Calculated properties

## AlTi2C MAX phase in P6_3/mmc, No. 194
revPBE results
remark: the same as without the splitting, since it is a metal in revPBE
highest zone-centre mode frequency (LO/TO splitting included): 632 cm-1